First-principles data

| Compound | Case | Theory | Remark | Result |
|---|---|---|---|---|
| WCl2(OH)⁻(g) → WCl2(g) + OH⁻(g) | - | ωB97M-V//ωB97X-D3(BJ) | not checked against measurements; a ground state's spin is unsure | fragmentation energy at 0 K 4.41 eV |
| amorphous indium gallium zinc oxide with an atomic ratio of In:Ga:Zn = 5:1:6 | Zn atom (bonded to 4 O; 3.38 Å from the defect) at an O vacancy holding one H (charge +1; as H on metal; the missing O was bonded to 1 In and 3 Zn; nearest metals Zn at 1.8 Å, In at 2.1 Å, Zn at 2.4 Å, Zn at 2.4 Å and In at 3.6 Å) | DFT-r2SCAN | not checked against measurements; a learned potential made the glass; without the cell's charged background, about 0.2 eV higher per unit of positive charge; with the core hole its sign may differ | initial-state Zn 1s core-level shift (CLS) from the mean Zn binding energy in the defect-free film 0.01 eV; ΔEB(Zn 1s, initial state) with respect to the same site in the defect-free cell 0.02 eV |